V2Ni21B6 (Fm-3m), (100) surface, no spin; r²SCAN; surface energy σ: 2.77 J/m²
Zn3HgSe4 (No. 31), (110) slab; r²SCAN; surface energy σ: 0.30 J/m²
Ru3W (No. 221), (111) slab; r²SCAN; surface energy σ: 2.62 J/m²
Sn15CrO32 (No. 69), (010) slab; r²SCAN; surface energy σ: 1.37 J/m²